{"formula": "Ba2Pd4ZnIn3", "sg": "C222", "case": "neutral Ba vacancy, 30-atom cell, from the pure elements", "xc": "r²SCAN", "formation energy [eV]": 2.95}